Simulation summary

YAgF₄ (P4/mmm, No. 123) by r2SCAN => photon energy at which the absorption coefficient reaches 10 μm⁻¹ 6.198 eV, 589 nm reflectivity 5.381 %, 589 nm refractive index 1.604, imaginary part of the refractive index at 589 nm 0.000, 193 nm refractive index 1.829, imaginary part of the refractive index at 193 nm 0.258
LiSrSb (P6₃/mmc, No. 194) by r2SCAN => photon energy at which the absorption coefficient reaches 10 μm⁻¹ 2.300 eV, 589 nm reflectivity 33.82 %, 589 nm refractive index 3.763, imaginary part of the refractive index at 589 nm 0.243, 193 nm refractive index 1.074, imaginary part of the refractive index at 193 nm 1.939